(111) BaTiO3/BaZrO3 perovskite SL, 2 and 2 cation planes in turn, stress-free, space group Cm, pseudocubic axes a ≤ b ≤ c, single domain at 0 K and fixed strain by r2SCAN+rVV10 with PBEsol's Born charges and ε∞ (remark: this method missed its lab check; functionals disagree on whether it's polar; the cell is polar, so this may be a frozen ferroelectric's response) => permittivity between fields of ±1 MV/cm (normal to the layers) 115, polarization induced by 1 MV/cm (normal to the layers, in the stiffer sense) 8.59 μC/cm², energy density stored at 1 MV/cm (normal to the layers, in the stiffer sense) 4.27 J/cm³, polarization induced by 1 MV/cm (normal to the layers, in the softer sense) 11.64 μC/cm², energy density stored at 1 MV/cm (normal to the layers, in the softer sense) 6.27 J/cm³
rutile TiO2 codoped with 2 Al_Ti and 1 Mo_Ti per 8 f.u., lowest-energy config. found, zero-stress cell, s.g. Imm2, ideal-rutile axes a ≤ b, monodomain, const. strain, 0 K by r2SCAN+rVV10 with PBEsol's Born charges and ε∞ (remark: this method missed its lab check; another form of the cell is lower in this method; functionals give different space groups; the cell is polar, so this may be a frozen ferroelectric's response; undoped rutile TiO2 comes out much too soft) => permittivity between fields of ±1 MV/cm (along b) 86.0, polarization induced by 1 MV/cm (along b, in the stiffer sense) 7.35 μC/cm², energy density stored at 1 MV/cm (along b, in the stiffer sense) 3.41 J/cm³, polarization induced by 1 MV/cm (along b, in the softer sense) 7.70 μC/cm², energy density stored at 1 MV/cm (along b, in the softer sense) 3.62 J/cm³
B-doped rutile TiO2 (3 B on Ti sites and 1 on interstitial sites per 12 f.u.), most stable configuration found, fully relaxed cell, P1 symmetry, parent rutile axes a ≤ b, monodomain response at 0 K and fixed strain by PBEsol (remark: the same calculation in r2SCAN+rVV10 missed its lab check; the rutile cell is partly reconstructed; the rutile cell can't hold a distortion that may lower it; the cell is polar, so this may be a frozen ferroelectric's response; undoped rutile TiO2 comes out much too soft) => permittivity between fields of ±1 MV/cm (along a) 55.8, polarization induced by 1 MV/cm (along a, in the stiffer sense) 4.45 μC/cm², energy density stored at 1 MV/cm (along a, in the stiffer sense) 2.19 J/cm³, polarization induced by 1 MV/cm (along a, in the softer sense) 5.25 μC/cm², energy density stored at 1 MV/cm (along a, in the softer sense) 2.72 J/cm³
rutile TiO2 codoped with 2 Y_Ti and 1 Mo_Ti per 16 f.u., most stable configuration found, fully relaxed cell, P1 symmetry, parent rutile axes a ≤ b, monodomain response at 0 K and fixed strain by LDA (remark: the same calculation in r2SCAN+rVV10 missed its lab check; the rutile cell is partly reconstructed; the rutile cell can't hold a distortion that may lower it; seems to include a switch that may be irreversible; the cell is polar, so this may be a frozen ferroelectric's response; undoped rutile TiO2 comes out much too soft) => permittivity between fields of ±1 MV/cm (along c) 253, polarization induced by 1 MV/cm (along c, in the stiffer sense) 15.25 μC/cm², energy density stored at 1 MV/cm (along c, in the stiffer sense) 6.97 J/cm³, polarization induced by 1 MV/cm (along c, in the softer sense) 29.41 μC/cm², energy density stored at 1 MV/cm (along c, in the softer sense) 11.21 J/cm³
SrTiO3 in the perovskite structure with 4 Ba and 4 Zr substituting for Sr and Ti, respectively, per 8 f.u., monodomain at 0 K and constant strain, one unstressed quasi-random configuration, SG P1, pseudocubic lattice parameters a ≤ b ≤ c by PBEsol (remark: the same calculation in r2SCAN+rVV10 missed its lab check; the cell is polar, so this may be a frozen ferroelectric's response; omits the quantum motion that keeps real SrTiO3 non-polar) => permittivity between fields of ±1 MV/cm (along a) 74.5, polarization induced by 1 MV/cm (along a, in the stiffer sense) 5.73 μC/cm², energy density stored at 1 MV/cm (along a, in the stiffer sense) 2.75 J/cm³, polarization induced by 1 MV/cm (along a, in the softer sense) 7.28 μC/cm², energy density stored at 1 MV/cm (along a, in the softer sense) 3.79 J/cm³
anatase cell of 16 TiO2 units with 1 La and 1 P occupying Ti positions, lowest-energy configuration found, relaxed to zero stress, space group P1, parent anatase axes with a ≤ b, single domain at 0 K and constant strain by PBEsol (remark: the same calculation in r2SCAN+rVV10 missed its lab check; the cell is polar, so this may be a frozen ferroelectric's response) => permittivity between fields of ±1 MV/cm (along b) 55.0, polarization induced by 1 MV/cm (along b, in the stiffer sense) 4.45 μC/cm², energy density stored at 1 MV/cm (along b, in the stiffer sense) 2.18 J/cm³, polarization induced by 1 MV/cm (along b, in the softer sense) 5.10 μC/cm², energy density stored at 1 MV/cm (along b, in the softer sense) 2.62 J/cm³
(001) SrZrO3/BaZrO3 perovskite SL, cation planes alternating 1 then 1, stress-free, P21/m, a ≤ b in pseudocubic axes, single domain at 0 K, constant-strain (clamped) by r2SCAN+rVV10 with PBEsol's Born charges and ε∞ (remark: not checked against measurements; its symmetry isn't settled) => permittivity between fields of ±1 MV/cm (normal to the layers) 41.8, polarization induced by 1 MV/cm (normal to the layers) 3.61 μC/cm², energy density stored at 1 MV/cm (normal to the layers) 1.80 J/cm³
SrHfO3 in the perovskite structure with 1 In and 1 F substituting for Hf and O, respectively, per 8 f.u., lowest-energy configuration found, zero stress, space group P1, pseudocubic axes a ≤ b ≤ c, single-domain response at 0 K and constant strain by LDA (remark: not checked against measurements) => permittivity between fields of ±1 MV/cm (along c) 27.0, polarization induced by 1 MV/cm (along c) 2.30 μC/cm², energy density stored at 1 MV/cm (along c) 1.15 J/cm³